hybrid DFT (HSE06) gives the neutral point defect Zn_Cr in Cr₄AgZnS₈ (space group I-4m2) (28-atom cell) an electronic DOS in a window of about ±0.4 eV centered on the Fermi energy of 0.230 states/eV per atom, a spin polarization near the Fermi level of 53.89 %, a total spin moment per cell of 18.13 Bohr magnetons and a max. atomic spin moment ms of 2.906 Bohr magnetons.
DFT (PBEsol) predicts that the neutral point defect V_C (next to 2 C) in yttrium dicarbide (YC₂) (space group C2/m) (24-atom cell) has an electronic DOS in a window of about ±0.4 eV centered on the Fermi energy of 0.184 states/eV per atom.
DFT (r2SCAN) gives Hf₃ZrO₂ (space group C2/m) an electronic DOS in a window of about ±0.4 eV centered on the Fermi energy of 0.351 states/eV per atom, a polycrystalline shear modulus in the Voigt-Reuss-Hill approximation of 115.9 GPa, a Hill-averaged Young's modulus of 285.8 GPa, a Zr₂O–Hf₂O mixing energy (Pnnm endmembers as reference) of 1.347 meV per atom, a νH of 0.233 and a polycrystalline longitudinal sound velocity of 5.303 km s⁻¹.
DFT (r2SCAN) gives the neutral point defect V_P (site 4 of 4) in Cu₄GaP₁₀ (space group R3m) (30-atom cell) an electronic DOS in a window of about ±0.4 eV centered on the Fermi energy of 0.234 states/eV per atom.
TM gives NbCrTe₅ (space group P2₁/m) an electronic DOS in a window of about ±0.4 eV centered on the Fermi energy of 0.294 states/eV per atom, a spin polarization near the Fermi level of 23.21 % and a max. atomic spin moment ms of 2.925 Bohr magnetons.
r²SCAN+SOC gives Sr₄CaZn (space group P4/mmm) an electronic DOS in a window of about ±0.4 eV centered on the Fermi energy of 1.058 states/eV per atom.
optB88-vdW gives a freestanding sheet of PtSnNb₂S₈ an electronic DOS in a window of about ±0.4 eV centered on the Fermi energy of 0.327 states/eV per atom.
DFT (LDA) gives TiNbCo4Al2 (space group P-4m2) an electronic DOS in a window of about ±0.4 eV centered on the Fermi energy of 0.858 states/eV per atom.
DFT (r2SCAN) gives Ir₇Al (space group Immm) an electronic DOS in a window of about ±0.4 eV centered on the Fermi energy of 0.768 states/eV per atom.
DFT (r2SCAN) predicts that Sc2PdCu (space group P4/mmm) has an electronic DOS in a window of about ±0.4 eV centered on the Fermi energy of 0.690 states/eV per atom.
hybrid DFT (HSE06) gives the neutral point defect V_Pd (site 2 of 5) in NbPd₁₄Al (space group P4/mmm) (32-atom cell) an electronic DOS in a window of about ±0.4 eV centered on the Fermi energy of 0.645 states/eV per atom.
DFT (r2SCAN) predicts that a neutral Pd vacancy (11-fold site) in CaPd6As4 (space group P-6m2) (33-atom cell) has an electronic DOS in a window of about ±0.4 eV centered on the Fermi energy of 0.498 states/eV per atom.
hybrid DFT (HSE06) predicts that Ni3Cu2Al (space group P-3) has an electronic DOS in a window of about ±0.4 eV centered on the Fermi energy of 0.435 states/eV per atom.
DFT (LDA) predicts that cubic Laves phase PuIr₂ has an electronic DOS in a window of about ±0.4 eV centered on the Fermi energy of 2.163 states/eV per atom, a spin polarization near the Fermi level of 70.65 % and a max. atomic spin moment ms of 4.706 Bohr magnetons.
DFT (r2SCAN) predicts that the neutral point defect V_Ti (site 2 of 3) in ZrTi₅C₆ (space group C2/m) (36-atom cell) has an electronic DOS in a window of about ±0.4 eV centered on the Fermi energy of 0.236 states/eV per atom.
DFT (r2SCAN) gives the neutral point defect In_Ir (4-fold site) in SrIr₂In₂ (space group P4/nmm) (30-atom cell) an electronic DOS in a window of about ±0.4 eV centered on the Fermi energy of 0.445 states/eV per atom.
r²SCAN+rVV10 gives LaZnC (space group C2/m) an electronic DOS in a window of about ±0.4 eV centered on the Fermi energy of 0.658 states/eV per atom.
DFT (r2SCAN) gives the point defect Sc_Hf in MgHfFe₄ (space group F-43m) (1 in 4) an electronic DOS in a window of about ±0.4 eV centered on the Fermi energy of 0.782 states/eV per atom, a spin polarization near the Fermi level of -51.12 %, a total spin moment per cell of 33.91 Bohr magnetons and a max. atomic spin moment ms of 2.496 Bohr magnetons.
N12 gives K₂MnI₃Cl₃ (space group Fmm2) an electronic DOS in a window of about ±0.4 eV centered on the Fermi energy of 0.219 states/eV per atom, a spin polarization near the Fermi level of -10.56 % and a max. atomic spin moment ms of 2.854 Bohr magnetons.
vdW-DF3-opt2 gives Zr substituting for La in Ba3Mg4La (space group P4/mmm) (1 in 4) an electronic DOS in a window of about ±0.4 eV centered on the Fermi energy of 0.985 states/eV per atom.
rev-vdW-DF2 predicts that VWPd (space group P4/nmm) has an electronic DOS in a window of about ±0.4 eV centered on the Fermi energy of 0.757 states/eV per atom.
rev-vdW-DF2 predicts that Zr₃S₂Te₃Se (space group P1) has an electronic DOS in a window of about ±0.4 eV centered on the Fermi energy of 0.237 states/eV per atom and a Zr₃S₂Se₄–Zr₃S₂Te₄ mixing energy (R3 endmembers as reference) of 6.357 meV per atom.
optB88-vdW gives the point defect S_Se in AgCu₂MnSe₄ (space group I-42m) (25% S) an electronic DOS in a window of about ±0.4 eV centered on the Fermi energy of 0.474 states/eV per atom, a spin polarization near the Fermi level of 51.40 %, a total spin moment per cell of 2.007 Bohr magnetons and a max. atomic spin moment ms of 2.411 Bohr magnetons.
DFT (LDA) gives the neutral point defect As_Ni in Mg₂Ni₃As (space group R-3m) (24-atom cell) an electronic DOS in a window of about ±0.4 eV centered on the Fermi energy of 0.471 states/eV per atom.
SCAN predicts that CoNi₂InSb (space group P-6m2) has an electronic DOS in a window of about ±0.4 eV centered on the Fermi energy of 0.780 states/eV per atom.
hybrid DFT (HSE06) predicts that MgZrNi (space group P-62m) has an electronic DOS in a window of about ±0.4 eV centered on the Fermi energy of 0.654 states/eV per atom.
hybrid DFT (HSE06) gives the neutral point defect Cᵢ in Pd₇Au₆Sn₃ (space group P4/mmm) (32-atom cell) an electronic DOS in a window of about ±0.4 eV centered on the Fermi energy of 0.283 states/eV per atom.
DFT (r2SCAN) gives the neutral point defect Sn_Pd in PdCuSn₄ (space group Fmmm) (24-atom cell) (remark: doubtful) an electronic DOS in a window of about ±0.4 eV centered on the Fermi energy of 0.394 states/eV per atom.
HISS predicts that the neutral point defect Bᵢ in Sr₂Mg₃GaSn₄ (space group P-4m2) (30-atom cell) has an electronic DOS in a window of about ±0.4 eV centered on the Fermi energy of 0.214 states/eV per atom.
MS-B86bl gives Mg₃Ga (space group R-3m) an electronic DOS in a window of about ±0.4 eV centered on the Fermi energy of 0.367 states/eV per atom.
r²SCAN+SOC predicts that the point defect As_N in Sr₂RhPtN (space group P4/mmm) (1 in 6) has an electronic DOS in a window of about ±0.4 eV centered on the Fermi energy of 0.433 states/eV per atom.
HISS predicts that FeCoPt₆Cu₈ (space group P-1) has an electronic DOS in a window of about ±0.4 eV centered on the Fermi energy of 0.231 states/eV per atom, a spin polarization near the Fermi level of -1.20 % and a max. atomic spin moment ms of 3.526 Bohr magnetons.